Simulation summary

Task: estimate the DFT-PBEsol result for WRu5 (P-62m) (remark: without LO-TO splitting).
Answer: ω_max(Γ) 245 1/cm

Task: estimate the optPBE-vdW result for hexagonal AlW₂Ti₂C₃ (P6̄m2).
Answer: DOS near E_F (about ±0.4 eV) 0.524 states/eV per atom

Q: What does hybrid DFT (HSE06) give for the (010) surface of TaV4Ga3 (Immm) (10.3 Å film) (remark: doubtful: it includes the strain energy of another functional's geometry)?
A: The surface formation energy is 2.69 J/m2.

Task: estimate the hybrid DFT (HSE06) result for substitutional Pb on the Bi site (Pb_Bi) in hexagonal BiGa₅Sr₅ (P6̄m2) (1 in 4).
Answer: DOS near E_F (about ±0.4 eV) 0.211 states/eV per atom

Task: estimate the SCAN result for substitutional N on the Se site (N_Se) (site 1 of 4) in trigonal CrW₂Se₄Te₂ (P3m1) (1 in 16) (remark: doubtful: the moment doesn't fit the electron count, so bands are partly filled on this k-mesh).
Answer: theoretical ε(lowest unoccupied) − ε(highest occupied) 0.000 eV

Q: What does DFT-PBEsol give for substitutional Cd on the Ni site (Cd_Ni) (site 1 of 2) in alpha-MoNiO₄ (1 in 4)?
A: The net spin magnetic moment per cell is 6 Bohr magnetons and the highest spin magnetic moment among all atomic sites is 1.522 Bohr magnetons.

Task: estimate the DFT (r2SCAN) result for a neutral C-on-N antisite defect (C_N) (next to 2 Nb and 4 Ti) in tetragonal Nb₂Ti₂CN₃ (P4/mmm) (32-atom cell).
Answer: mean outward displacement of first-shell atoms from the defect site -0.044 Å and largest displacement magnitude among host-lattice atoms 0.046 Å

Q: What does DFT-PBEsol give for IrFe6Ru2 (Immm) (remark: doubtful)?
A: The ρ is 11.65 g/cm^3, the mean nearest-neighbour (NN) spacing is 2.503 Å, the lattice parameter a is 3.562 Å, the cell parameter along the b axis is 7.548 Å, the lattice parameter c is 7.736 Å and the mean bond length at the Ru site for 12-fold coordination is 2.535 Å.

Task: estimate the evGW0@r2SCAN result for Co2MoSi3 (R3m).
Answer: theoretical largest energy gap near the Fermi level 0.594 eV and theoretical ε(lowest unoccupied) − ε(highest occupied) 0.594 eV

Q: What does DFT (r2SCAN) give for a neutral missing Mg atom (v_Mg) (site 3 of 3) in rhombohedral Mg₉Ca₂Sr (R3̄m) (48-atom cell, from the pure elements)?
A: The energy of formation is 0.98 eV.

Task: estimate the hybrid DFT (HSE06) result for substitutional S on the Te site (S_Te) (3-fold site) in rhombohedral GeBi₂Te₄ (R3̄m) (1 in 16).
Answer: theoretical largest energy gap near the Fermi level 1.080 eV and theoretical ε(lowest unoccupied) − ε(highest occupied) 1.080 eV
As measured, undoped GeBi2Te4 (R-3m) has a band gap of 0.2 eV (0 K).

Task: estimate the hybrid DFT (HSE06) result for a (112̄0)-oriented surface of rhombohedral BiAlS₂ (R3̄m) (5.2 Å film).
Answer: conduction band minimum below the vacuum level 4.93 eV

Task: estimate the DFT (r2SCAN) result for a (100)-oriented surface of tetragonal AuNa₃O₂ (P4₂/mnm) (9.7 Å film).
Answer: theoretical lowest direct band-gap energy E_dir 1.768 eV

Q: What does DFT (r2SCAN) give for neutral interstitial H (Hᵢ) in cubic Cu₇CaO₁₂ (Im3̄) (40-atom cell)?
A: The DOS near E_F (about ±0.4 eV) is 0.373 states/eV per atom.

Q: What does DFT-PBEsol give for a (010)-oriented surface of monoclinic Y₅CaSe₆ (C2/m) (12.1 Å film)?
A: The DOS near E_F (about ±0.2 eV) is 0.469 states/eV per atom.

Q: What does MVS give for a (112̄0)-oriented surface of rhombohedral Al₃InN₄ (R3m) (8.0 Å film)?
A: The theoretical lowest direct band-gap energy E_dir is 1.997 eV.

Q: What does PET-OMat-S (machine-learned potential) give for the (100) surface of BaAg2SiS2Te2 (C2) (7.1 Å film)?
A: The surface formation energy is 0.13 J/m2.

Task: estimate the DFT (r2SCAN) result for substitutional K on the Ba site (K_Ba) in orthorhombic Sn₂PbBaO₆ (Pmm2) (1 in 4) (remark: doubtful).
Answer: net spin magnetic moment per cell 0.018 Bohr magnetons and highest spin magnetic moment among all atomic sites 0.031 Bohr magnetons

Task: estimate the PET-OMAD-S (machine-learned potential) result for substitutional Pb on the Ga site (Pb_Ga) in tetragonal Ga₂Pd₅YLa (P4/mmm) (1 in 8).
Answer: ΔE_sub 1.49 eV

Task: estimate the hybrid DFT (HSE06) result for substitutional Ge on the Si site (Ge_Si) in monoclinic Hg₄SiSe₆ (Cc) (1 in 4).
Answer: theoretical largest energy gap near the Fermi level 0.743 eV and theoretical ε(lowest unoccupied) − ε(highest occupied) 0.743 eV

Q: What does DFT (r2SCAN) give for substitutional vanadium on the Mo site in tetragonal Mo₂Ta₃ (I4/mmm) (1 in 10)?
A: The lattice parameter a is 3.229 Å, the lattice parameter c is 16.14 Å, the ⟨d⟩ from the doped site to its 8 NNs is 2.774 Å and the volume change per atom is -0.323 %.

Q: What does DFT (r2SCAN) give for a (112̄0)-oriented surface of rhombohedral AgAu₂RhMg₄ (R3̄m) (11.3 Å film)?
A: The workfunction is 4.14 eV.

Task: estimate the DFT (r2SCAN) result for the (010) surface of HgZnTe2 (Pna21) (8.9 Å film).
Answer: ionization potential 5.44 eV

Task: estimate the DFT-PBEsol result for a (110)-oriented surface of cubic RhRuNbSc (F4̄3m) (13.4 Å film).
Answer: workfunction 4.30 eV

Task: estimate the DFT-PBEsol result for a (010)-oriented surface of orthorhombic Pt₃CoFe₂ (Cmmm) (17.0 Å film).
Answer: workfunction 5.05 eV

Task: estimate the DFT (r2SCAN) result for a (010)-oriented surface of orthorhombic In₅Rh₂Ba (Immm) (19.5 Å film).
Answer: DOS near E_F (about ±0.2 eV) 0.509 states/eV per atom

Q: What does vdW-DF3-opt1 give for ZrSHBr (R3m)?
A: The hole effective mass (harmonic mean over directions) is 1.026 m0.

Task: estimate the optB88-vdW result for a (010)-oriented surface of orthorhombic Li₅NBr₂ (Immm) (6.0 Å film).
Answer: ionization potential 4.57 eV

Task: estimate the hybrid DFT (HSE06) result for haradaite (VSrSi₂O₇).
Answer: theoretical largest energy gap near the Fermi level 4.271 eV, theoretical ε(lowest unoccupied) − ε(highest occupied) 4.271 eV and highest spin magnetic moment among all atomic sites 0.777 Bohr magnetons

Task: estimate the PBEsol+D3(BJ) result for substitutional S on the Se site (S_Se) (next to 4 La and 1 Se) in monoclinic LaSe₂ (C2/m) (1 in 16) (remark: doubtful: it includes the strain energy of another functional's geometry).
Answer: ΔE_sub -0.56 eV

Task: estimate the DFT (r2SCAN) result for tetragonal Al₄AgNi₃ (P4/mmm).
Answer: DOS near E_F (about ±0.4 eV) 0.346 states/eV per atom

Task: estimate the DFT (LDA) result for the (11-20) surface of IrCu3 (R-3m) (7.8 Å film).
Answer: workfunction 4.68 eV